First-principles data

Compound & Symmetry & System & Functional & Remark & Result \\
\hline
wurtzite ZnO & P63mc & Ga on Zn's site, charge +1, no free-carrier scattering, 1e20 defects/cm³ & r²SCAN + T-matrix and Boltzmann transport & this method missed its lab check on dopants that give free carriers; the defect's scattering is probably a little low & lattice thermal conductivity at 300 K (perpendicular to c) 42.7 W/(m K); lattice thermal conductivity at 300 K (along c) 47.0 W/(m K) \\
gallium-doped SiGe (F-43m) with a dopant concentration of 2.2×10²⁰ atoms/cm³ (0.926% of the germanium replaced) & - & ordered alloy, periodic array of neutral dopants, at the undoped r2SCAN lattice, no spin-orbit coupling & LAK on r²SCAN geometries & not checked against measurements & calculated band gap of the undoped host 1.112 eV \\
amorphous In-Ga-Zn oxide (In:Ga:Zn = 2:1:1) & - & O atom (neighbours Zn at 1.88 Å (which has 4 O), Zn at 1.89 Å (4 O), In at 2.09 Å (6 O)), defect-free, quenched sample 3, 1 eV broadening, energy scale calibrated to ZnO's measured peak & r²SCAN with a full core hole & not checked against measurements; a learned potential made the glass & peak cross-section of the O K-edge absorption (1st of 2 peaks) 0.86 Mb; peak cross-section of the O K-edge absorption (2nd of 2 peaks) 1.01 Mb \\
amorphous Ta$_{2}$O$_{5}$ surface bearing 4.7 OH groups per nm² & - & reaction [C2H3O2]H* + Ru(EtCp)2 → [C2H3O2]Ru(EtCp)* + EtCpH (Ru(EtCp)2 = bis(ethylcyclopentadienyl)ruthenium) at a full inhibitor layer of acetic acid (bound by AcOH + OH* → C2H3O2* + H2O; 3.9 per nm²), 1.27 nm² cell, gas at 10 Pa & transition-state theory on optB88-vdW//r²SCAN+rVV10 & not checked against measurements; one patch of a glass that a learned potential made; the reference layer relaxed to a lower form; the slab has a lower form; with estimated vibrations & log10 of the net rate per site in s⁻¹, ignoring competing reactions (150 °C) -8.5; log10 of the net rate per site in s⁻¹, ignoring competing reactions (250 °C) -6.6; log10 of the net rate per site in s⁻¹, ignoring competing reactions (350 °C) -5.4 \\